According to r2SCAN-D4//ωB97X-D3(BJ), the product complex of the vapor-phase ligand exchange Co(C5H7O2)2 + BCl3 → Co(C5H7O2)Cl + BCl2OC(CH3)(CHC(CH3)(O)) (quartet; acac: acetylacetonate) (remark: not checked against measurements) has a H − H(separated reactants) at 298 K of -142.7 kJ/mol.
According to r2SCAN-D4//ωB97X-D3(BJ), the product complex of the gas-phase protolysis Cu(dmap)2 + HCOOH → Cu(HCOO)(dmap) + Hdmap (doublet; Hdmap: 1-dimethylamino-2-propanol, dmap: 1-dimethylamino-2-propoxide) (remark: not checked against measurements) has a H − H(separated reactants) at 298 K of -105.1 kJ/mol.
According to PBE0-D3(BJ)//ωB97X-D3(BJ), an intermediate in the gas-phase ligand-exchange reaction MoF5 + Al(N(CH3)2)3 → Mo(N(CH3)2)F4 + Al(N(CH3)2)2F (doublet, with both the old and the new bonds) (remark: not checked against measurements) has a H − H(separated reactants) at 298 K of -205.0 kJ/mol.
At the ωB97M-V//ωB97X-D3(BJ) level, the pre-reaction complex of the gas-phase ligand exchange TiH2Br2 + BH3 → TiH3Br + BH2Br (singlet) (remark: not checked against measurements) shows a H − H(separated reactants) at 298 K of -213.2 kJ/mol.
According to PBE0-D3(BJ)//ωB97X-D3(BJ), the product complex of the gas-phase protonolysis Sn(N(CH3)2)4 + CH3OH → Sn(N(CH3)2)3(CH3O) + HN(CH3)2 (singlet) (remark: not checked against measurements) has a H − H(separated reactants) at 298 K of -62.4 kJ/mol.
At the r2SCAN-D4//ωB97X-D3(BJ) level, the product adduct in the gas-phase ligand-exchange reaction of CrO2Cl2 with AlI3 to give CrO2ClI and AlClI2 (singlet) (remark: not checked against measurements) shows a H − H(separated reactants) at 298 K of -119.8 kJ/mol.
According to PBE0-D3(BJ)//ωB97X-D3(BJ), the pre-reaction complex of the gas-phase protolysis WO(CH3O)F3 + CH3OH → WO(CH3O)2F2 + HF (singlet) (remark: not checked against measurements) has a H − H(separated reactants) at 298 K of -72.4 kJ/mol.
At the PW6B95-D3(BJ)//ωB97X-D3(BJ) level, the reactant complex of the gas-phase protolysis Ir(Me-amd)(CO)2 + HCl → IrCl(CO)2 + HMe-amd (singlet; HMe-amd: N,N'-dimethylacetamidine, Me-amd: N,N'-dimethylacetamidinate) (remark: not checked against measurements) shows a H − H(separated reactants) at 298 K of -30.1 kJ/mol.
At the PW6B95-D3(BJ)//ωB97X-D3(BJ) level, the product complex of the gas-phase abstraction MoOCl4 + GeH3 → MoOCl3 + GeH3Cl (doublet) (remark: not checked against measurements) shows a H − H(separated reactants) at 298 K of -251.3 kJ/mol.
According to ωB97M-V//ωB97X-D3(BJ), an intermediate formed en route from IrCl(CO)3 and SiH2Cl2 to Ir(SiHCl2)(CO)3 and HCl in the gas phase (singlet, whose only reacting bonds are the old Ir-Cl and the new Ir-Si) (remark: not checked against measurements) has a H − H(separated reactants) at 298 K of -81.9 kJ/mol.
At the ωB97M-V//ωB97X-D3(BJ) level, the reactant complex of the gas-phase protolysis Mo((CH3)3CN)2Cl2 + CH3OH → Mo((CH3)3CN)2(CH3O)Cl + HCl (singlet) (remark: not checked against measurements) shows a H − H(separated reactants) at 298 K of -52.9 kJ/mol.
According to PW6B95-D3(BJ)//ωB97X-D3(BJ), the reactant complex of the gas-phase protolysis InCl3 + CH3CH(CH3)OH → In(CH3CH(CH3)O)Cl2 + HCl (singlet) (remark: not checked against measurements) has a H − H(separated reactants) at 298 K of -95.6 kJ/mol.